Calculated properties

## MgZn3S4 [P3m1]
SevenNet-0 (machine-learned potential) results
enthalpy of formation: -1.0 eV/atom